First-principles data

Q: What does r2SCAN give for an In atom (bonded to 5 O; 3.98 Å from the defect) at an O vacancy holding two H (charge +2; as one H on metal and a hydroxyl; the missing O was bonded to 1 In and 2 Ga; nearest metals Ga at 1.7 Å, In at 2.2 Å, Ga at 2.5 Å, Zn at 3.0 Å and Ga at 3.5 Å) in low-density a-InGaZnO4 (ρ = 5.53 g/cm³) (remark: not checked against measurements; a learned potential made the glass; without the cell's charged background, about 0.2 eV higher per unit of positive charge; with the core hole its sign may differ)?
A: The In 1s binding energy shift without final-state effects, relative to the In average in the defect-free film is -0.18 eV and the initial-state chemical shift of the In 1s XPS binding energy from the same atom's defect-free value is 0.10 eV.